DFT results

Q: What does RPBE-D3//r²SCAN+rVV10 give for MoO2Cl2(ads) on surface-fluorinated monoclinic-phase HfO2(-111) with 18.3 F per 100 Å² (coverage 0.76 per nm², intact) (remark: not checked against measurements; the surface is metastable, as it has a lower form; a bond of the surface opens)?
A: The binding energy to the surface (negative if bound) is -0.65 eV.

Task: estimate the r²SCAN on HSE06 geometries result for Vac_Ti in rutile titania (charge -3, spin 1/2, about C1 symmetry, nucleus: O with 3 Ti at 1.89 to 2.06 Å, 2.83 Å from the atom with the most spin) (remark: this charge is never the stable one).
Answer: ¹⁷O quadrupole coupling constant 1.51 MHz and atomic spin population (Voronoi partitioning) 0.026 electrons

Q: What does RPBE on rescaled r²SCAN geometries give for the substitutional F-P pair (both on Cu sites) in copper [Fm-3m, #225] (108-site supercell, 3.22 Å apart, on lattice sites 3.57 Å apart, sharing 4 host neighbours) (remark: the same calculation in r2SCAN missed its lab check on indium's pairs in Cu and Ag)?
A: The Eb (positive if bound) is 0.153 eV.

Q: What does harmonic transition-state theory on rev-vdW-DF2 give for the reaction tmm* → CH2C(CH)CH2* + H* on N-terminated ε-TaN(10-11) (tmm: trimethylenemethane) (remark: this method missed its lab check on barriers)?
A: The 200 °C forward rate constant, log10(k/s⁻¹) is 4.7, the 300 °C forward rate constant, log10(k/s⁻¹) is 6.1, the 400 °C forward rate constant, log10(k/s⁻¹) is 7.1 and the log10 kb (s⁻¹ per site, unit coverages) at 300 °C is 3.0.